| Compound | Symmetry | System | Method | Remark | E$_f$ [eV] |
|---|---|---|---|---|---|
| SnK$_5$As$_3$ | P2$_1$/c | neutral arsenic vacancy (6-fold site), 36-atom cell, from the pure elements | r2SCAN meta-GGA | - | 1.86 |
| SiGe3S8 | C2 | neutral S vacancy (site 1 of 4), 24-atom cell, from the pure elements | optB86b-vdW | doubtful: it includes the strain energy of another functional's geometry | 1.63 |
| CuPt-ordered Ga2AsSb | R3m | neutral Sb vacancy, 28-atom cell, from the pure elements | DFT (PBE) | doubtful: it includes the strain energy of another functional's geometry | 1.65 |
| selenium | P3$_1$21 | neutral hydrogen interstitial defect, 27-atom cell, from the pure elements | DFT-LDA | doubtful: it includes the strain energy of another functional's geometry | 0.33 |
| SnPb$_2$S$_2$Se | P3m1 | neutral lead vacancy (next to 3 S and 3 Se), 24-atom cell, from the pure elements | PET-OMAD-S (machine-learned potential) | - | 1.24 |
| GeSiN$_2$O | Cc | neutral silicon antisite on the germanium site, 30-atom cell, from the pure elements | r2SCAN meta-GGA | doubtful: it includes the strain energy of another functional's geometry | -2.94 |
| Mo$_3$W$_4$ | I4/mmm | neutral tungsten vacancy (next to 8 Mo), 35-atom cell, W-rich | r2SCAN+SOC | doubtful: it includes the strain energy of another functional's geometry | 3.29 |
| NbMoTe$_4$ | P$\bar{6}$m2 | neutral tellurium antisite on the molybdenum site, 24-atom cell, from the pure elements | DFT-LDA | doubtful: it includes the strain energy of another functional's geometry | 3.35 |
| Mg2SnSiO6 | R3 | neutral Si-on-Mg antisite (site 2 of 2), 40-atom cell, from the pure elements | rSCAN | doubtful: it includes the strain energy of another functional's geometry | 5.28 |
| GaInSeTe | P$\bar{6}$m2 | neutral gallium antisite on the indium site, 32-atom cell, from the pure elements | DFT-LDA | doubtful: it includes the strain energy of another functional's geometry | -0.09 |
| CoCuSi4 | R-3m | neutral Cu-on-Si antisite (10-fold site), 24-atom cell, from the pure elements | r2SCAN+rVV10 | - | 0.46 |
| Mg$_3$NP | Pnma | neutral hydrogen interstitial defect, 40-atom cell, from the pure elements | DFT (PBE) | - | 1.59 |
| ordered Sn$_{0.1}$Ge$_{0.9}$ | R3m | neutral tin antisite on the germanium site (site 3 of 9), 30-atom cell, Sn-rich | DFT-LDA | doubtful: it includes the strain energy of another functional's geometry | 0.03 |
| ordered In$_{0.5}$Al$_{0.5}$Sb | I$\bar{4}$2d | neutral indium vacancy, 32-atom cell, from the pure elements | DFT (PBEsol) | doubtful | 2.31 |
| Ge$_2$Si$_3$C$_3$Sn$_2$ | Cm | neutral lithium interstitial defect, 30-atom cell, from the pure elements | PET-OMAD-S (machine-learned potential) | - | 0.13 |
| Zr$_2$N$_2$S | P6$_3$/mmc | neutral sulfur vacancy, 40-atom cell, from the pure elements | DFT (PBEsol) | - | 3.71 |
| titanium nitride | - | neutral oxygen interstitial defect, 32-atom cell, N-rich | MACE-MPA-0 (machine-learned potential) | - | 1.68 |
| beta-Ge3N4 | P63/m | neutral N vacancy (site 2 of 2), 28-atom cell, Ge-rich | DFT-LDA | - | 2.71 |
| AlGa$_5$N$_4$As$_2$ | P3m1 | neutral interstitial aluminum, 36-atom cell, from the pure elements | DFT (PBEsol) | - | 0.31 |
| ordered Ta$_{0.5}$Nb$_{0.5}$N | P$\bar{6}$m2 | neutral niobium vacancy, 36-atom cell, from the pure elements | DFT (PBEsol) | - | 3.87 |
| MgScAlO4 | R3m | neutral O vacancy (next to 1 Mg and 3 Sc), 28-atom cell, from the pure elements | DFT (PBEsol) | - | 6.59 |
| AuCu3-type In$_3$Sc | Pm$\bar{3}$m | neutral indium vacancy, 32-atom cell, Sc-rich | PET-MAD-S 1.6 (machine-learned potential) | - | 0.15 |
| β-silicon nitride | - | neutral silicon vacancy, 28-atom cell, N-rich | DFT-LDA | doubtful: it includes the strain energy of another functional's geometry | 8.60 |
| manganese(II) oxide | R$\bar{3}$m | neutral lithium interstitial defect, 28-atom cell, O-rich | LAK | doubtful: it includes the strain energy of another functional's geometry | 4.43 |